Computed values

At the DFT (PBEsol) level, the (001) facet of Ba<sub>5</sub>P<sub>4</sub> [Pnma, #62] (t<sub>film</sub> = 8.4 Å) shows a surface energy of 0.43 J/m².
According to Stillinger-Weber (force field), the (10-10) facet of hexagonal zinc telluride [P6<sub>3</sub>mc, #186] (t<sub>film</sub> = 15.1 Å) has a surface energy of 0.62 J/m². In the lab, ZnTe (F-43m) shows a surface energy of 0.56 J/m² ((110) face, fracture energy, fracture experiments).
According to DFT (PBE), the neutral oxygen interstitial (O<sub>i</sub>) in AlB2-type titanium diboride (supercell of 24 atoms, under boron-rich conditions) (remark: doubtful: it includes the strain energy of another functional's geometry) has a defect formation energy of 2.89 eV.
According to r2SCAN meta-GGA, the (100) surface of Ag2S [Cmcm] (9.3 Å film) (remark: doubtful: it includes the strain energy of another functional's geometry) has a surface energy of 0.34 J/m².